Simulation summary

According to LDA (VWN), the LiPd (11-20) surface (space group P-6m2) (9.6 Å film) (remark: doubtful: it includes the strain energy of another functional's geometry) has a surface energy of 1.50 J/m2.